Compound; Space group; Functional; Result
Rh3Be4; C2/m; r2SCAN meta-GGA; formation energy -0.63 eV per atom
SiB₄N₅; Imm2, #44; DFT (PBE); computed band gap 3.41 eV